Simulation summary

At the PBEsol level, In substituting for Si in TiSi (Cmmm) (under +0.8% of biaxial strain in the (010) plane, 1 in 16) shows a substitution energy E_sub of 1.33 eV. At the PBE level, the (11-20) surface of CoNiSi4 (R-3m) (3.8 Å film) shows a mean distance to the closest neighbouring atom of 2.299 Å, a slab thickness between the outermost nuclei of 2.104 Å and a smallest interatomic separation of 2.285 Å. At the PBE level, a (010)-oriented Co2Ag2Al3 surface (Cm) (5.7 Å film) shows a surface energy σ of 1.60 J m-2. In the lab, SrI2 (Pbca) shows a formation enthalpy of -558.1 kJ/mol (298 K). According to PET-MAD-S 1.6+D3(BJ) (machine-learned potential), SrI2 (Pnma) has a formation energy from the elements of -2.22 eV/atom. According to r2SCAN, a (111)-oriented diamond-cubic Ge surface (Fd-3m) (16.6 Å film, hydrogen-capped) has an E_vac − E_VBM of 4.56 eV. At the LDA level, a sheet of Sn3GeO4 (I4mm) (1 layer) shows an electron affinity (EA) of 3.05 eV. At the PET-OMat-S (machine-learned potential) level, substitutional bromine on the selenium site (next to 3 Nb) in VNbSe2S2 (P3m1) (1 in 8) (remark: doubtful: it includes the strain energy of another functional's geometry) shows a substitution energy E_sub of -0.24 eV. According to PBEsol+D3, a neutral In-on-Sb antisite (next to 1 Al and 3 In) in InAl2Sb3 (P3m1) (24-atom cell, from the pure elements) (remark: doubtful: it includes the strain energy of another functional's geometry) has an E_form of 1.21 eV. At the PBE level, the (001) surface of Fe2Co2Ni (C2/m) (5.5 Å film) shows a surface energy σ of 2.58 J m-2. According to PBEsol, the neutral copper interstitial in Cr2F5 (C2/c) (28-atom cell) has a M_tot per cell of 29 μ_B and a maximum local spin moment of 2.959 μ_B. According to r2SCAN, Ag5HgSbO6 (P-31c) has a calculated energy separation between the highest filled and lowest empty states of 0.000 eV. At the r²SCAN+D3(BJ)-ATM level, substitutional lithium on the gold site in Mo6IrAu (Pm-3) (1 in 4) shows a substitution energy E_sub of 0.27 eV.